Compound & Case & Functional & Remark & Formation energy of a hydroxyl with two nearby trapped electrons at the most stable site in charge state -1 [eV] \\
\hline
a-In-Sn-O (In:Sn = 9:1) containing an H_i defect & model 4 (153 atoms/cell), Fermi level at E$_{C}$, reservoir ½H$_{2}$ & HISS & a learned potential made the glass; not checked against measurements; includes a lasting rearrangement of the glass & 0.68 \\